| Compound | Space group | Theory | Remark | Result |
|---|---|---|---|---|
| niobium nitride | P6$_{3}$mc, hexagonal | RPBE | - | density of states within about 0.2 eV of the Fermi level 0.300 states/eV per atom; mean Fermi velocity 3.147 10⁵ m/s |
| TaIrSi | Pnma | PBEsol | - | energy of formation -0.9 eV/atom |
| NiTi$_{2}$O$_{5}$ | Cmcm, orthorhombic | PBE+U | - | largest spin moment on one atom 1.790 μB |
| NaSb$_{2}$ | Fd-3m, cubic | PBEsol | doubtful | density of states within about 0.2 eV of the Fermi level 0.782 states/eV per atom |